According to HSEsol, trigonal potassium gold sulfide KAu3S2 [P-3m1] has a calculated least direct gap of 2.56 eV, a calculated band gap with spin-orbit coupling of 1.85 eV, a density of 7.21 g/cm³ and an energy above competing phases of 2 meV/atom.
According to HSE06, AgTlPo [Pnma] has a calculated least direct gap of 0.66 eV.
At the r2SCAN level, Sr3ZnTiN4 [P4/nmm] shows a calculated least direct gap of 0.79 eV.
According to HSE06, tetragonal intermetallic K2InBi [I41cd] has a calculated least direct gap of 0.78 eV and a calculated band gap with spin-orbit coupling of 0.66 eV.
According to r2SCAN, MnHfN2 [P3m1] has a calculated least direct gap of 1.46 eV.
According to HSE06, rhombohedral ScTeI [R3m] has a calculated least direct gap of 2.65 eV.
At the HSE06 level, orthorhombic thallium calcium fluoride Tl2CaF4 [Pbam] shows a calculated least direct gap of 3.28 eV.
According to r2SCAN+U+rVV10, VF3 [Fd-3m] has a calculated least direct gap of 1.20 eV.
According to HSE06, monoclinic silver thorium oxide Ag2Th2O5 [C2/m] has a calculated least direct gap of 3.76 eV.
At the PBE level, monoclinic cesium thallium lead chloride CsTl2PbCl5 [Cc] (without spin polarization) shows a calculated least direct gap of 3.36 eV.
According to HSE06, tetragonal lithium manganese phosphide LiMnP [P4/nmm] has a calculated least direct gap of 2.01 eV and a density of 3.02 g/cm³. Measurements on it find a density of 3.05 g/cm³ (LiMnP type, measured density).
At the r2SCAN+U level, Ti6O11 [Imm2] shows a calculated least direct gap of 0.64 eV.
At the HSE06 level, rhombohedral potassium erbium oxide KErO2 [R-3m] (remark: 4f levels left out) shows a calculated least direct gap of 5.64 eV.
At the r2SCAN+U level, triclinic barium chromium fluoride Ba4CrF10 [P-1] shows a calculated least direct gap of 3.03 eV.
According to HSE06, cubic lithium manganese hydride Li2MnH4 [Fd-3m] has a calculated least direct gap of 4.11 eV.
According to HSE06, tetragonal Tl2HgGeTe4 [I-42m] has a calculated least direct gap of 0.69 eV.